According to MACE-MPA-0 (machine-learned potential), La4Pb2O (I4/mmm) has a heat of formation of -1.26 eV per atom.
At the OFR2 level, TiW2NiSi4 (Pm) (remark: doubtful: it includes the strain energy of another functional's geometry) shows a heat of formation of -0.19 eV per atom.
According to rev-vdW-DF2, SnTaNbTe6 (Cm) (remark: doubtful: it includes the strain energy of another functional's geometry) has a heat of formation of -0.26 eV per atom.
According to PET-OMat-S (machine-learned potential), Cu3SiTe4 (I-42m) has a heat of formation of -0.11 eV per atom.
At the MACE-MPA-0 (machine-learned potential) level, Sr3Ga2Se6 (I4/mmm) shows a heat of formation of -1.26 eV per atom.
At the HSE06 level, Fe4CoPd3 (P4/mmm) (remark: doubtful: it relaxed to a cell whose proportions differ from the given one's by over 8%) shows a heat of formation of -0.36 eV per atom.
At the MACE-MPA-0 (machine-learned potential) level, AlIn3Ge4O14 (R-3m) shows a heat of formation of -1.85 eV per atom.
According to PBEsol, Sc2GaAl3 (R-3m) has a heat of formation of -0.53 eV per atom.
At the LDA level, TiWAlC (P-3m1) shows a heat of formation of -0.46 eV per atom.
At the rev-vdW-DF2 level, Nb4TiSe8Te2 (P3m1) shows a heat of formation of -0.82 eV per atom.
At the LAK level, Sc2NiAl4Ge2 (I4/mmm) (remark: doubtful: it includes the strain energy of another functional's geometry) shows a heat of formation of -0.53 eV per atom.
At the MACE-MPA-0 (machine-learned potential) level, KBa2O6Br (R-3) (remark: doubtful) shows a heat of formation of -1.43 eV per atom.
At the BEEF-vdW level, Fe3Pd (P2/m) shows a heat of formation of 0.04 eV per atom.
At the HSE06 level, HgSnAs2 (Cm) (remark: doubtful: it includes the strain energy of another functional's geometry) shows a heat of formation of -0.02 eV per atom.
At the LDA level, TiWNi2Si2 (P2_1/m) (remark: doubtful: it includes the strain energy of another functional's geometry) shows a heat of formation of -0.68 eV per atom.
According to MACE-MPA-0 (machine-learned potential), TaCoNi2Al4 (P4/mmm) has a heat of formation of -0.41 eV per atom.